Calculated properties

* SnZnS2 [P63mc]: HSE06 computed band gap 1.56 eV
* Hg2Zn3Se4Te [R3m], at 4 GPa: LDA computed band gap 0.00 eV
* Pb6SiGeO2 [P4/mmm, No. 123], cell parameters taken from Ca6SiGeO2: HSE06 computed band gap 0.00 eV
* Ru3Ni2Cu [P4mm]: BEEF-vdW computed band gap 0.00 eV
* LaNaSeSO8 [P3m1, No. 156], cell parameters taken from LaAgSeSO8: evGW@r2SCAN computed band gap 8.63 eV
* PtSn3S6Se2 [C2, No. 5]: HSE06 computed band gap 1.68 eV
* InAlGe2O7 [C2/m]: HSE06 computed band gap 4.19 eV
* GeSeTe, sheet, strained -1% along both in-plane axes: HSE12s computed band gap 0.00 eV
* Y4SnWS2 [P2/m, No. 10]: HSE06 computed band gap 0.00 eV
* BaTiV2O8 [P-3m1, No. 164]: LDA+U computed band gap 2.36 eV
* Ti2MoPd [P4/mmm, No. 123]: LDA computed band gap 0.00 eV
* In3GaPAs3 [P3m1], +1.5% biaxial strain in the (0001) plane: PBE0 computed band gap 1.08 eV
* VPSe [Immm], +2.25% biaxial strain in the (001) plane: PBEsol computed band gap 0.00 eV
* TeSe3O [P1, No. 1], +3% biaxial strain in (001), no Poisson relaxation: DD-r2SCANH computed band gap 1.83 eV
* PbGe2Si5 [Pmm2, No. 25], uniaxial [001] strain of +2.4%: Hartree-Fock computed band gap 5.10 eV
* Sb3S3O2 [I4/mmm, No. 139]: LDA computed band gap 0.00 eV
* Cd3Zn5Te8 [R3m, No. 160], at 6 gigapascals: HSE06 computed band gap 2.00 eV
* Pb3Sn2CdTe6 [C2/m], at 0.5 GPa: HSE06 computed band gap 0.38 eV
* ScGaCl6 [C2]: PBEsol computed band gap 3.16 eV
* C8H5ClN4 [P-1, No. 2], (001) in-plane biaxial strain of +1%: DD-r2SCANH computed band gap 5.38 eV
* BiGa3N4 [Pmm2, No. 25]: r2SCAN computed band gap 0.00 eV
* CeRuBiO [P4/nmm, No. 129]: MS1 computed band gap 0.00 eV
* TiVCSi [P-3m1, No. 164], uniaxial [0001] strain of -2.4%, laterally clamped: LDA computed band gap 0.00 eV
* Hf2Ti2In2AlGa [Pmm2, No. 25]: HSE06 computed band gap 0.00 eV